According to rev-vdW-DF2, CH$_3$C(C)C(CH$_3$)O* + O* → CH$_3$C(C)C(CH$_2$)O* + OH* on Ru(0001) (remark: the barrier may be too low, as DFT didn't follow the whole path) has a TS C···H distance (bond cleavage) of 1.65 angstrom, a H–O distance in the transition state, forming bond of 1.09 angstrom, a magnitude of the imaginary vibrational wavenumber at the saddle point, slab kept rigid of 284 1/cm, a net charge on the adsorbate at the saddle point (Bader partitioning) of -1.55 e and a ZPE correction to the forward barrier of -0.13 eV. According to rev-vdW-DF2, the surface reaction CH$_3$C(C)CH$_3$_ads → CH$_3$C(C)CH$_2$_ads + H_ads on single-crystal Ni(111) has a TS C···H distance (bond cleavage) of 1.54 angstrom, a magnitude of the imaginary vibrational wavenumber at the saddle point, slab kept rigid of 995 1/cm, a net charge on the adsorbate at the saddle point (Bader partitioning) of -0.48 e and a ZPE correction to the forward barrier of -0.17 eV. At the rev-vdW-DF2 level, the surface dissociation step CCHCHCHCC* + * → CCCHCHCC* + H* on Al/Ni-terminated NiAl(110) shows a TS C···H distance (bond cleavage) of 1.54 angstrom, a magnitude of the imaginary vibrational wavenumber at the saddle point, slab kept rigid of 852 1/cm, a net charge on the adsorbate at the saddle point (Bader partitioning) of -2.75 e and a ZPE correction to the forward barrier of -0.20 eV. At the rev-vdW-DF2 level, the reaction Ti(N(CH3)2)2* → Ti(CH3NCH2)(N(CH3)2)* + H* on Si-terminated C49-TiSi2(021) (axes a < c < b) (remark: the barrier may be too low, as DFT didn't follow the whole path) shows a TS C···H distance (bond cleavage) of 1.57 angstrom, a magnitude of the imaginary vibrational wavenumber at the saddle point, slab kept rigid of 785 1/cm, a net charge on the adsorbate at the saddle point (Bader partitioning) of -0.50 e and a ZPE correction to the forward barrier of -0.14 eV. According to rev-vdW-DF2, the reaction CHCHCH* → CHCHC* + H* on Al-terminated RuAl(100) has a TS C···H distance (bond cleavage) of 1.80 angstrom, a magnitude of the imaginary vibrational wavenumber at the saddle point, slab kept rigid of 751 1/cm, a net charge on the adsorbate at the saddle point (Bader partitioning) of -2.58 e and a ZPE correction to the forward barrier of -0.14 eV. According to rev-vdW-DF2, the surface reaction CHCHCCHO_ads → CHCHCCO_ads + H_ads on single-crystal Ir(111) has a TS C···H distance (bond cleavage) of 1.49 angstrom, a magnitude of the imaginary vibrational wavenumber at the saddle point, slab kept rigid of 526 1/cm, a net charge on the adsorbate at the saddle point (Bader partitioning) of -0.45 e and a ZPE correction to the forward barrier of -0.16 eV. According to rev-vdW-DF2, cyclo[CCH(O)CH$_2$CH$_2$CCHCHCH](ads) + O(ads) → cyclo[C(O)CCHCHCHCCH$_2$CH$_2$](ads) + OH(ads) on Rh(211) has a TS C···H distance (bond cleavage) of 1.33 angstrom, a H–O distance in the transition state, forming bond of 1.27 angstrom, a magnitude of the imaginary vibrational wavenumber at the saddle point, slab kept rigid of 1369 1/cm, a net charge on the adsorbate at the saddle point (Bader partitioning) of -1.32 e and a ZPE correction to the forward barrier of -0.13 eV. According to rev-vdW-DF2, dissociation of adsorbed CH$_2$NCH into CHNCH* and H* on Si-terminated CoSi$_2$(111) has a TS C···H distance (bond cleavage) of 1.64 angstrom, a magnitude of the imaginary vibrational wavenumber at the saddle point, slab kept rigid of 529 1/cm, a net charge on the adsorbate at the saddle point (Bader partitioning) of -1.40 e and a ZPE correction to the forward barrier of -0.16 eV. According to rev-vdW-DF2, CH$_3$* + O* → CH$_2$* + OH* on Mo(111) has a TS C···H distance (bond cleavage) of 1.47 angstrom, a H–O distance in the transition state, forming bond of 1.28 angstrom, a magnitude of the imaginary vibrational wavenumber at the saddle point, slab kept rigid of 1514 1/cm, a net charge on the adsorbate at the saddle point (Bader partitioning) of -1.50 e and a ZPE correction to the forward barrier of -0.13 eV. At the rev-vdW-DF2 level, the reaction CH3CNCH2* → CH2CNCH2* + H* on Ni/Si-terminated NiSi(111) shows a TS C···H distance (bond cleavage) of 1.62 angstrom, a magnitude of the imaginary vibrational wavenumber at the saddle point, slab kept rigid of 891 1/cm, a net charge on the adsorbate at the saddle point (Bader partitioning) of -2.05 e and a ZPE correction to the forward barrier of -0.13 eV. At the rev-vdW-DF2 level, the surface reaction CH$_2$C(CH$_2$)O_ads → CH$_2$C(CH)O_ads + H_ads on single-crystal Cu(111) shows a TS C···H distance (bond cleavage) of 1.88 angstrom, a magnitude of the imaginary vibrational wavenumber at the saddle point, slab kept rigid of 962 1/cm, a net charge on the adsorbate at the saddle point (Bader partitioning) of -1.02 e and a ZPE correction to the forward barrier of -0.19 eV. According to rev-vdW-DF2, the CH$_2$CHCH* → CHCHCH* + H* step on the Ni-terminated δ-Ni$_2$Si(100) slab (axes b < a < c) has a TS C···H distance (bond cleavage) of 1.71 angstrom, a magnitude of the imaginary vibrational wavenumber at the saddle point, slab kept rigid of 673 1/cm, a net charge on the adsorbate at the saddle point (Bader partitioning) of -1.23 e and a ZPE correction to the forward barrier of -0.15 eV. According to rev-vdW-DF2, the surface dissociation step CH$_3$CH(CH$_3$)CH$_3$* + * → CH$_3$CH(CH$_2$)CH$_3$* + H* on Al/Ir-terminated IrAl(110) has a TS C···H distance (bond cleavage) of 1.53 angstrom, a magnitude of the imaginary vibrational wavenumber at the saddle point, slab kept rigid of 764 1/cm, a net charge on the adsorbate at the saddle point (Bader partitioning) of -0.05 e and a ZPE correction to the forward barrier of -0.08 eV. According to rev-vdW-DF2, the surface reaction C5H5* → cyclo[CCHCHCHCH]* + H* on Al$_3$Ti(110) (Al termination) has a TS C···H distance (bond cleavage) of 1.64 angstrom, a magnitude of the imaginary vibrational wavenumber at the saddle point, slab kept rigid of 896 1/cm, a net charge on the adsorbate at the saddle point (Bader partitioning) of -2.01 e and a ZPE correction to the forward barrier of -0.22 eV. At the rev-vdW-DF2 level, the surface dissociation step CH$_3$CHCHC(CH$_3$)O* + * → CH$_3$CCHC(CH$_3$)O* + H* on Al/Sc-terminated Al$_3$Sc(111) shows a TS C···H distance (bond cleavage) of 1.72 angstrom, a magnitude of the imaginary vibrational wavenumber at the saddle point, slab kept rigid of 1015 1/cm, a net charge on the adsorbate at the saddle point (Bader partitioning) of -2.20 e and a ZPE correction to the forward barrier of -0.19 eV. At the rev-vdW-DF2 level, the reaction CH2CHCC* → CHCHCC* + H* on Al-terminated Al3Ta(110) shows a TS C···H distance (bond cleavage) of 1.68 angstrom, a magnitude of the imaginary vibrational wavenumber at the saddle point, slab kept rigid of 702 1/cm, a net charge on the adsorbate at the saddle point (Bader partitioning) of -2.87 e and a ZPE correction to the forward barrier of -0.17 eV. At the rev-vdW-DF2 level, the surface dissociation step CH$_3$C(CH$_3$)O* + * → CH$_3$C(CH$_2$)O* + H* on N/Ti-terminated TiN(100) shows a TS C···H distance (bond cleavage) of 1.45 angstrom, a magnitude of the imaginary vibrational wavenumber at the saddle point, slab kept rigid of 1259 1/cm, a net charge on the adsorbate at the saddle point (Bader partitioning) of -0.24 e and a ZPE correction to the forward barrier of -0.12 eV. At the rev-vdW-DF2 level, the surface dissociation step CH$_2$CH* + * → CH$_2$C* + H* on Al/Co-terminated CoAl(110) shows a TS C···H distance (bond cleavage) of 1.58 angstrom, a magnitude of the imaginary vibrational wavenumber at the saddle point, slab kept rigid of 709 1/cm, a net charge on the adsorbate at the saddle point (Bader partitioning) of -0.98 e and a ZPE correction to the forward barrier of -0.13 eV. At the rev-vdW-DF2 level, the reaction cyclo[CH2CH2CH2CHCH2CH2CHCH]* → cod* + H* on Al-terminated θ-CuAl2(001) (cod: 1,5-cyclooctadiene) (remark: the surface itself rearranges) shows a TS C···H distance (bond cleavage) of 1.89 angstrom, a magnitude of the imaginary vibrational wavenumber at the saddle point, slab kept rigid of 334 1/cm, a net charge on the adsorbate at the saddle point (Bader partitioning) of -2.23 e and a ZPE correction to the forward barrier of -0.15 eV. At the rev-vdW-DF2 level, the reaction CH2NH* → CHNH* + H* on Mo/N-terminated β-Mo2N(001) shows a TS C···H distance (bond cleavage) of 1.75 angstrom, a magnitude of the imaginary vibrational wavenumber at the saddle point, slab kept rigid of 639 1/cm, a net charge on the adsorbate at the saddle point (Bader partitioning) of -1.01 e and a ZPE correction to the forward barrier of -0.10 eV. At the rev-vdW-DF2 level, the surface dissociation step CH$_3$CH$_2$CH$_3$* + * → CH$_3$CH$_2$CH$_2$* + H* on Co/Si-terminated CoSi(100) shows a TS C···H distance (bond cleavage) of 1.69 angstrom, a magnitude of the imaginary vibrational wavenumber at the saddle point, slab kept rigid of 636 1/cm, a net charge on the adsorbate at the saddle point (Bader partitioning) of -0.27 e and a ZPE correction to the forward barrier of -0.10 eV. According to rev-vdW-DF2, the surface reaction CH$_2$C(CH$_2$)O_ads → CH$_2$C(CH)O_ads + H_ads on single-crystal Pt(111) has a TS C···H distance (bond cleavage) of 1.55 angstrom, a magnitude of the imaginary vibrational wavenumber at the saddle point, slab kept rigid of 758 1/cm, a net charge on the adsorbate at the saddle point (Bader partitioning) of -0.07 e and a ZPE correction to the forward barrier of -0.16 eV.